Simulation summary

V2CoPd9 in P4/mmm, no. 123 was studied in r²SCAN, where its average Bader charge of V equals 1.29 e, its average Bader charge of Co equals 0.54 e and its average Bader charge of Pd equals -0.35 e.